1. fluorinated α-Al2O3(0001), with 15.3 bridging F per nm², after replacing 1.5 O per nm² by 2 F each, periodic surface cell, 1.37 nm² in area: r²SCAN+rVV10 (remark: a rebuilt layer, which a real surface needn't reach) vacuum-level shift ΔE_vac from the unmodified surface, with the slab-interior potential as reference 0.95 eV
2. gas-phase reaction TaF5 + SiH4 → TaHF4 + SiH3F: ωB97M-V//PBE0-D3(BJ) (remark: not checked against measurements) apparent enthalpy barrier of the single step at 298 K, relative to infinitely separated reactants 68.3 kJ mol⁻¹, one-step Gibbs activation energy at 298 K and 1 bar with respect to the free reactants 108 kJ mol⁻¹, one-step Gibbs activation energy at 500 K and 1 bar with respect to the free reactants 137 kJ mol⁻¹, one-step Gibbs activation energy at 700 K and 1 bar with respect to the free reactants 165 kJ mol⁻¹
3. bond scission of adsorbed MoO2 that gives MoO* and O* on molybdenum (110): RPBE//rev-vdW-DF2 (remark: this method puts whole depositions too far uphill) reaction energy with each species adsorbed separately -0.07 eV
4. ordered Hf0.5Zr0.5O2 (space group Pc, No. 7), C_O defect, polar orthorhombic phase, Hf and Zr in alternate (001) planes, charge +3, spin 1/2, on the O site with 2 Hf and 2 Zr at a mean 2.19 Å, about C1 symmetry, nucleus: O with 1 C at 1.39 Å, 2 Zr at 2.19 to 2.34 Å and 1 Hf at 2.25 Å, 1.39 Å from the atom with the most spin: PBEsol on HSE06 geometries Fermi contact hyperfine coupling a_iso of ¹⁷O -4.67 MHz, anisotropic part b of the ¹⁷O hyperfine interaction (A∥ = a_iso + 2b) -13.4 MHz, CQ(¹⁷O) -6.11 MHz, local spin population from Voronoi analysis 0.087 electrons
5. gold (space group Fm-3m, No. 225): r2SCAN meta-GGA (remark: not checked against measurements) bulk ballistic conductance per unit area along [100] at 300 K 0.867 ×10¹⁵ S/m²
6. aqueous cleavage of the Si-Cl bond of Si(OSiH3)(OH)2-Cl (a cluster model of SiO2 with leftover Cl) by HF, extra explicit waters: 3, etchant: 1 M, mechanism: associative: ωB97M-V/SMD//B3LYP-D4 (remark: this method missed its lab check) relative Gibbs energy of the pre-reactive complex (25 °C, separated reactants as zero) 21.5 kJ mol⁻¹, relative Gibbs free energy of TS1 (Si-F bond forming and 2 H transfers, 25 °C, separated reactants set to zero) 43.1 kJ mol⁻¹, free energy of the adduct intermediate relative to the isolated reactants at 25 °C 15.9 kJ mol⁻¹, Gibbs free energy of TS2 (Si–Cl bond cleavage) relative to the separated reactants at 25 °C 16.5 kJ mol⁻¹, relative Gibbs energy of the post-reaction complex (25 °C, separated reactants as zero) -29.6 kJ mol⁻¹
7. Lu- and Ta-codoped o-ZrO2 (Pca2₁), Lu at 12.5% and Ta at 12.5% of the cation sublattice, σ = 0, one Zr24Lu4Ta4O64 SQS supercell, coherent polarization reversal with polar/spacer layer exchange: r2SCAN meta-GGA (remark: not checked against measurements; another path to the same state is lower) activation barrier for ferroelectric switching 53.7 meV per formula unit
8. gaseous benzotriazole, C atom (bonded to H and 2 C; C-C 1.38 to 1.39 Å), one molecule in free space: r²SCAN on r²SCAN+rVV10 geometries initial-state Bader charge of C (no core hole) -0.10 e, QTAIM charge of C in the presence of the core hole, including the hole's charge -1.24 e
9. H2SO4-assisted hydrolysis of the Si–N bond in the silicon nitride cluster model Si(OH)3-N(SiH3)2 in aqueous solution, microsolvated by 3 additional H2O, c(preassociated etchant) = 1 mol/L, associative path: B3LYP-D4/C-PCM (remark: this method missed its lab check; ωB97M-V's Si-N barriers are far below those from measured etch rates) free energy difference at 25 °C between the two points that fix the ωB97M-V barrier (upper minus lower) 49.5 kJ mol⁻¹
10. amorphous Si3N4 with 4.3 NH2 and 4.3 NH per nm², reaction [C2H3O2]* + Mo(cht)(CO)3 → [C2H3O2]Mo(cht)(CO)2* + CO (Mo(cht)(CO)3 = tricarbonyl(cycloheptatriene)molybdenum) at a full inhibitor layer of acetic acid (bound by AcOH + NH2* → C2H3O2* + NH3; 4.3 per nm²), 1.16 nm² cell: r²SCAN+rVV10 (remark: an unconfirmed saddle; one patch of a glass that a learned potential made; the slab has a lower form) q_Bader of the reacting O atom at the transition state -1.24 e, q_Bader of the reacting Mo atom at the transition state 1.42 e, q_Bader of the reacting C atom at the transition state 1.09 e
11. Si in place of one Al atom 5.8 Å below the Al-terminated RuAl(100) surface: BEEF-vdW on rescaled rev-vdW-DF2 geometries (remark: the same calculation in rev-vdW-DF2 missed its lab check on pure metals) energy to replace one aluminum atom with silicon using the elemental solids as reservoirs -0.33 eV
12. polar orthorhombic Hf0.5Zr0.5O2 (space group 29) with cation-site Sc at 6.25% and compensating O vacancies on 1.56% of the O sublattice, Hf15Zr15Sc2O63 SQS supercell, one configuration, matched to the polar phase's (111) plane at +1% biaxial strain, own lowest-energy orientation: DFT (PBEsol) (remark: not checked against measurements) minimum pseudocubic lattice parameter 5.050 angstrom, bpc (apc ≤ bpc ≤ cpc) 5.090 angstrom, longest pseudocubic lattice constant 5.252 angstrom
13. M-phase (P21/c) HfO2 (-111) film with 5 layers of metal ions and vacuum on both sides, 4 substitutional (NH)_O per 44 Å² of each surface: one-shot HSE06 on r²SCAN+rVV10 orbitals and geometries (remark: not checked against measurements; sensitive to the arrangement of H; the k-mesh can miss a band edge) ionisation energy (mean of both faces) 5.41 eV, χ (mean of both faces) 0.83 eV, theoretical band-gap energy (counting any surface states) 4.58 eV
14. hexagonal rhenium diboride (space group P6_3/mmc, No. 194), (10-10) single crystal, transport along [-12-10], fully diffuse surface scattering (p = 0): r²SCAN + a Boltzmann size-effect model (remark: not checked against measurements; its bulk resistivity comes from a calculation that missed its lab check) electrical resistivity at T = 295 K for a square cross-section interconnect line with 5 nm width 44.1 μΩ-cm, electrical resistivity at T = 295 K for a square cross-section interconnect line with 10 nm width 28.3 μΩ-cm, electrical resistivity at T = 295 K for a square cross-section interconnect line with 20 nm width 20.2 μΩ-cm
15. amorphous phase of In-Ga-Zn-O with 1:1:2 cation stoichiometry, O atom (bonded to 2 In, 1 Ga and 1 Zn; to 2 In and 1 Ga without the defect; 3.85 Å from the defect) at interstitial H (charge +1; as a hydroxyl; nearest metals Zn at 2.3 Å, Ga at 2.4 Å, Ga at 2.7 Å, Zn at 2.9 Å and Zn at 3.1 Å): LAK on r²SCAN geometries (remark: such values missed their lab check; a learned potential made the glass; includes a lasting rearrangement of the glass) NQCC C_Q for ¹⁷O 2.32 MHz
16. reduced-density amorphous InGaZnO4 (ρ = 4.75 g cm⁻³), O atom (neighbours Ga at 1.84 Å (which has 4 O), Zn at 1.88 Å (3 O), Ga at 1.98 Å (3 O); 3.1 Å from the defect) at an O vacancy (charge 0; the missing O was bonded to 1 Ga and 2 Zn; nearest metals Ga at 1.5 Å, Zn at 1.7 Å, Zn at 2.8 Å, In at 3.1 Å and Ga at 3.6 Å): LAK on r²SCAN geometries (remark: such values missed their lab check; a learned potential made the glass) NQCC C_Q for ¹⁷O 4.82 MHz, ηQ 0.37
17. gaseous PtMe, name: methylplatinum: ωB97M-V//ωB97X-D3(BJ) (remark: spin-contaminated; lacks the spin-orbit correction) energy of the relaxed cation relative to the cation at the neutral geometry -0.03 eV
18. single gas-phase pair of neutral Cr and Ba atoms, lowest-energy electronic solution found, head-on encounter, energy as ECM: scalar-relativistic MP2 (remark: not checked against measurements; less sure, as one determinant describes the pair poorly; far from CCSD(T), as second order isn't enough) distance of closest approach at 10 eV 1.622 angstrom
19. water molecule taken up intact or as two OH groups by an amorphous oxide of indium, gallium and zinc in the atomic ratio 1:3:6, Fermi level at the conduction band minimum, against water vapour: HISS (remark: a learned potential made the glass; not checked against measurements, and a related check on crystals missed; without dispersion) standard deviation over sites beside voids of the formation energy (charge 0, as two hydroxyls) 0.46 eV, standard deviation over sites beside voids of the formation energy (charge 0, as a whole molecule) 0.28 eV
20. bond scission of adsorbed CH3CH2CH that gives CH3CH2C* and H* on ruthenium (10-11): harmonic transition-state theory on optB88-vdW//rev-vdW-DF2 (remark: the same calculation in rev-vdW-DF2 missed its lab check on barriers) lg(k_fwd/s⁻¹) at 200 °C 11.4, lg(k_fwd/s⁻¹) at 300 °C 11.7, lg(k_fwd/s⁻¹) at 400 °C 11.9, 300 °C reverse rate constant per site at unit coverages, log10(k/s⁻¹) 3.5
21. a free-standing (100) film of 6 cation layers cut from non-polar orthorhombic (Pbcn) ZrO2, indexed on a 5.0 × 5.6 × 5.2 Å cell, at -1.5% biaxial strain, bare: LDA on r²SCAN+rVV10 geometries (remark: not checked against measurements; the Pbcn crystal isn't quite a minimum; the film left that phase as it relaxed, and what it became depends on the search) (E_slab − N·E_bulk)/(2A), with E_bulk at the same strain as the slab 1.358 J/m², formation energy from unstrained monoclinic (P21/c) bulk 586.1 meV per cation, unsigned vacuum potential jump ΔV_vac between opposite faces 0.01 eV
22. Al-terminated D022 Al3Ti(101) with a flat, clean surface, cut with its top layer 0.87 Å above the next (Al) layer, termination variant 1, primitive surface cell: PBEsol + Boltzmann transport (remark: the same calculation in r2SCAN missed its lab check on pure metals) drift-momentum loss fraction 1 − p on electron scattering (specular = 0) 0.353, current-direction-averaged slope of film resistivity versus inverse thickness per surface, thick-film limit 10.78 μΩ cm nm, (ρ − ρ_bulk)·d per surface of a thick film, current parallel to [010] 10.16 μΩ cm nm, (ρ − ρ_bulk)·d per surface of a thick film, current parallel to [10-1] 11.41 μΩ cm nm, non-specularity 1 − p of electron scattering, unrelaxed geometry (0 if specular) 0.385, fully diffuse value of one surface's contribution to (ρ − ρ0)d in a thick film 30.57 μΩ cm nm
23. alpha-AlF3 (01-12), 6-fold coordinated site, ligand transfer F* + SiCl4 → Cl* + SiFCl3, which hands Cl to a top Al atom (originally bonded to 6 F), periodic surface cell, 1.92 nm² in area: RPBE//r²SCAN+rVV10 (remark: r2SCAN+rVV10 missed its lab check on barriers; a higher saddle may lie on the way; the barrier may be largely the molecule's release from another site; the saddle may be that of another motion) Ea from the adsorbed state 0.59 eV, energy of the TS referenced to the separated reactants 0.98 eV, reverse reaction barrier with the products still adsorbed 0.96 eV, effective barrier including desorption, defined as the largest rise from any state to a later state 0.99 eV
24. (101) surface of α-cristobalite SiO2 with a single-silanol density of 4.9 nm⁻², Ta atom (in C6H19N3OTa; bonded to 3 N and O, and to O of the surface) of the adsorbed product of the step O-Ta(NMe2)4* + H2O → O-Ta(NMe2)3(OH)* + HNMe2 (earlier: Ta(NMe2)5 binds at O-H and loses NMe2 as HNMe2), surface concentration Γ = 0.61 nm⁻²: PBEsol ΔSCF on r²SCAN+rVV10 geometries (remark: not checked against measurements; the product may have lower forms; less sure for a transition metal in a compound) core-level Ta 4f7/2 binding-energy shift (relative to Ta bonded to 5 N in gaseous Ta(NMe2)5) 1.33 eV
25. decomposition of surface-bound CHNH to surface-bound CH and NH on aluminum-terminated Al3Ta(110): optB88-vdW//rev-vdW-DF2 (remark: the same calculation in rev-vdW-DF2 missed its lab check) barrier height from the adsorbed reactant to the transition state 0.81 eV
26. zinc-blende gallium(III) phosphide (space group F-43m, No. 216), nearest-neighbor V_Ga–V_P pair, charge +2, spin 1, about Cs symmetry, nucleus: P with 4 Ga at 2.36 to 2.38 Å, 6.61 Å from the atom with the most spin, mean of 2 alike: HSE06 hybrid DFT (remark: the isotropic part lacks core polarization) isotropic ³¹P hyperfine coupling constant 12.2 MHz, dipolar ³¹P hyperfine coupling T (A∥ = A_iso + 2T) 8.33 MHz
27. (111) face of silicon with one chlorine atom bonded to each outermost atom, recoil ejection of SiCl from the surface, kick 25° from the outward normal at a random open azimuth to the group SiCl as a whole, which has 3 Si-Si bonds to the surface and whose Si lies 2.06 Å below the highest atom, 1.15 nm² cell at 0 K, one trajectory after a recoil of 9.819 eV: r²SCAN molecular dynamics SiCl height at 11.27 fs relative to its initial position 0.55 angstrom, SiCl height at 21.69 fs relative to its initial position 1.00 angstrom, SiCl height at 37.35 fs relative to its initial position 1.57 angstrom, SiCl height at 54.16 fs relative to its initial position 2.07 angstrom, SiCl height at 71.31 fs relative to its initial position 2.53 angstrom, SiCl height at 92.53 fs relative to its initial position 3.06 angstrom
28. dissociation of adsorbed Hacac into adsorbed acac and H on Ir(211), Hacac: acetylacetone (enol), acac: acetylacetonate: rev-vdW-DF2 (remark: this method missed its lab check) barrier height from the adsorbed reactant to the transition state 0.70 eV, transition-state energy relative to the gas-phase reactant -1.59 eV
29. pristine rutile TiO2(110) after adsorption of 2.6 HBr/nm², removal of one surface atom as H2O(g), periodic surface cell, 1.15 nm² in area: rev-vdW-DF2//r²SCAN+rVV10 (remark: not checked against measurements; an upper bound; sensitive to the slab's thickness) ΔE_rem (minimum over sites found, any ligands supplied by the surface) 1.95 eV
30. single gas-phase pair of neutral Co and Ni atoms, lowest-energy state found, separate α and β spatial orbitals: scalar-relativistic r²SCAN twice the total spin projection (2S_z) at 0.8 Å 3, twice the total spin projection (2S_z) at 0.9 Å 3, twice the total spin projection (2S_z) at 1 Å 3, twice the total spin projection (2S_z) at 1.1 Å 3, twice the total spin projection (2S_z) at 1.2 Å 3, twice the total spin projection (2S_z) at 1.3 Å 3
31. Y2Au2In (space group P4/mbm, No. 127), crystal structure from r2SCAN: HSE06 hybrid DFT Fermi velocity averaged over the Fermi surface 6.00 ×10⁵ m/s
32. H12Si108 model of a-Si:H with 10% H, one NH3 molecule: rev-vdW-DF2 on r²SCAN+rVV10 geometries (remark: not checked against measurements; a learned potential made the glass; for the intact gas, which may also react with the glass; in some cells the gas only turns or shifts at the saddle, or the barrier is only a lower bound for its path, or a lower path may be missing, or the top is approximate, as no saddle converged, or what the saddle joins is unconfirmed, or another electronic state may be lower) gas permeation barrier, taken as the maximum insertion energy along the easiest path through the glass with respect to the free gas (median of 5 supercells) 2.50 eV